formula, space group, theory, remark, result
CaPd2Au3(20-21) surface, "P6/mmm, no. 191", DFT (r2SCAN), -, work function 4.29 eV
Ti3VN, "P2/m, no. 10", DFT (r2SCAN), -, density 5.00 g/cm³; energy above competing phases 71 meV/atom; cohesive energy 5.51 eV/atom; states at Fermi level 0.60 per eV per atom
Na2CdCl4, "Pbam, no. 55", DFT (r2SCAN), -, bulk modulus 29 GPa
MgZr2N3, "Pnma, no. 62", DFT (r2SCAN), 88% if the elements aren't told apart, share of the equilibrium shape on its main form of face 54.2 %